First-principles data

## Ni2Pd (No. 71)
DFT-PBEsol results
DOS within ~0.2 eV of EF: 1.626 states/eV per atom
spin polarisation in the vicinity of the Fermi level: -80.62 %
maximum local spin moment: 0.705 μ_B

## Hf2ZrSr3O9 (No. 123), -0.75% (110) biaxial strain
DFT-r2SCAN results
out-of-plane strain ε⊥ for the (110) orientation: 0.527 %